1. monoclinic HfO2 (P21/c), interstitial Co, net spin 2 μB at charge +3 and 1 μB at charge +2: DD-r2SCAN (remark: such values missed their lab check) emission bandwidth at 0 K for electron capture by a center of charge +3 0.52 eV
2. β-trisilicon tetranitride, Pt interstitial, μ_tot(q = +2) = 0 μB, μ_tot(q = +1) = 1 μB: HSE06 (remark: the spin is unsure; a lower electronic state was found; such values missed their lab check) emission bandwidth at 0 K for electron capture by a center of charge +2 0.64 eV